{"formula": "KRb3Pd2H4", "sg": "Amm2", "xc": "MACE-MPA-0 (machine-learned potential)", "formation energy [eV/atom]": -0.3}
{"formula": "Cs3F2Cl", "sg": "No. 164", "xc": "hybrid DFT (HSE06)", "formation energy [eV/atom]": -2.5}